{"compound": "MnTe2", "space_group": "R-3m", "method": "PBEsol+DMFT", "largest lasting magnetic moment of any d shell in the paramagnetic regime [μB]": 3.076, "largest instantaneous d-electron local moment [μB]": 3.315}
{"compound": "tetragonal Fe5V4Ge", "space_group": "P4/mmm, no. 123", "method": "PBEsol+DMFT", "largest lasting magnetic moment of any d shell in the paramagnetic regime [μB]": 0.972, "largest instantaneous d-electron local moment [μB]": 1.953, "ratio of the quasiparticle effective mass to the band mass": 2.111}
{"compound": "hexagonal VNbCs2S4", "space_group": "P-6m2, no. 187", "method": "PBEsol+DMFT", "largest lasting magnetic moment of any d shell in the paramagnetic regime [μB]": 0.445, "largest instantaneous d-electron local moment [μB]": 1.945, "ratio of the quasiparticle effective mass to the band mass": 1.642}
{"compound": "tetragonal Pd6CoFe", "space_group": "P4/mmm, no. 123", "system": "-0.75% biaxial strain parallel to (001)", "method": "PBEsol+DMFT", "largest lasting magnetic moment of any d shell in the paramagnetic regime [μB]": 3.005, "largest instantaneous d-electron local moment [μB]": 3.117}
{"compound": "hexagonal Ru2B3", "space_group": "P63/mmc, no. 194", "system": "+2% biaxial strain parallel to (11-20)", "method": "PBEsol+DMFT", "largest lasting magnetic moment of any d shell in the paramagnetic regime [μB]": 0.065, "largest instantaneous d-electron local moment [μB]": 1.520, "ratio of the quasiparticle effective mass to the band mass": 1.124}
{"compound": "CsMnCl3", "space_group": "Pm-3m", "system": "+1.5% biaxial strain in the (001) plane", "method": "PBEsol+DMFT", "largest lasting magnetic moment of any d shell in the paramagnetic regime [μB]": 4.851, "largest instantaneous d-electron local moment [μB]": 4.866}
{"compound": "tetragonal Ni4Mn2NbTa", "space_group": "P4/mmm, no. 123", "system": "-0.5% strain applied along the [001] axis", "method": "PBEsol+DMFT", "largest lasting magnetic moment of any d shell in the paramagnetic regime [μB]": 2.157, "largest instantaneous d-electron local moment [μB]": 2.768}
{"compound": "hexagonal AlPd2Y", "space_group": "P63/mmc, no. 194", "system": "+2% (0001) biaxial strain, out-of-plane dimension fixed", "method": "PBEsol+DMFT", "largest lasting magnetic moment of any d shell in the paramagnetic regime [μB]": 0.009, "largest instantaneous d-electron local moment [μB]": 0.714, "ratio of the quasiparticle effective mass to the band mass": 1.006}
{"compound": "Ru3Co2", "space_group": "I4/mmm", "system": "+2.4% uniaxial strain along [001]", "method": "PBEsol+DMFT", "largest lasting magnetic moment of any d shell in the paramagnetic regime [μB]": 0.545, "largest instantaneous d-electron local moment [μB]": 1.589, "ratio of the quasiparticle effective mass to the band mass": 1.653}
{"compound": "MgTi2C", "space_group": "R-3m", "method": "PBEsol+DMFT", "largest lasting magnetic moment of any d shell in the paramagnetic regime [μB]": 0.098, "largest instantaneous d-electron local moment [μB]": 1.588, "ratio of the quasiparticle effective mass to the band mass": 1.104}
{"compound": "monoclinic PtFeSe4", "space_group": "P21/c, no. 14", "method": "PBEsol+DMFT", "largest lasting magnetic moment of any d shell in the paramagnetic regime [μB]": 0.424, "largest instantaneous d-electron local moment [μB]": 1.704, "ratio of the quasiparticle effective mass to the band mass": 1.248}
{"compound": "tetragonal Al3Ni4La2Si", "space_group": "P-4m2, no. 115", "system": "keeping the La2Pd4Al3Si lattice", "method": "PBEsol+DMFT", "largest lasting magnetic moment of any d shell in the paramagnetic regime [μB]": 0.106, "largest instantaneous d-electron local moment [μB]": 0.995, "ratio of the quasiparticle effective mass to the band mass": 1.187}
{"compound": "CaFeNiSi2", "space_group": "I-4m2", "method": "PBEsol+DMFT", "largest lasting magnetic moment of any d shell in the paramagnetic regime [μB]": 0.308, "largest instantaneous d-electron local moment [μB]": 1.717, "ratio of the quasiparticle effective mass to the band mass": 1.300}
{"compound": "monoclinic CdCuF5", "space_group": "C2/m, no. 12", "method": "PBEsol+DMFT", "largest lasting magnetic moment of any d shell in the paramagnetic regime [μB]": 1.817, "largest instantaneous d-electron local moment [μB]": 1.860}
{"compound": "monoclinic Ni6Fe5Si", "space_group": "C2/m, no. 12", "method": "PBEsol+DMFT", "largest lasting magnetic moment of any d shell in the paramagnetic regime [μB]": 2.179, "largest instantaneous d-electron local moment [μB]": 2.553}
{"compound": "orthorhombic Al2MnGe", "space_group": "Cmcm, no. 63", "system": "+3% (010) biaxial strain, out-of-plane dimension fixed", "method": "PBEsol+DMFT", "largest lasting magnetic moment of any d shell in the paramagnetic regime [μB]": 0.755, "largest instantaneous d-electron local moment [μB]": 2.048, "ratio of the quasiparticle effective mass to the band mass": 1.943}